Au3In2 [P-3m1] (-2.4% biaxial strain in the (0001) plane) was studied in PET-MAD-S 1.6 (machine-learned potential), where its volume equals 21 Å³ per atom.
Within DFT-PBE, InSc2N3 [Immm] is found to have a calculated smallest direct gap of 1.629 eV.